* TiN (100), bare, reaction HfCl4 → HfCl3* + Cl* at a full inhibitor layer of butanal (bound by butanal → C4H7O* + ½ H2; 5.6 per nm²), surface cell area 1.78 nm², p = 10 Pa: transition-state theory on rev-vdW-DF2//r2SCAN+rVV10 (remark: not checked against measurements; an unconfirmed saddle; its electronic state is in doubt; other bonds change too; with estimated vibrations) Arrhenius activation energy of the reaction from the adsorbed state (250 °C) 0.19 eV, log10 of the rate constant of the reaction from the adsorbed state in s⁻¹ (250 °C) 9.8, log10 of the forward rate per site in s⁻¹, ignoring the reverse reaction (250 °C) -0.2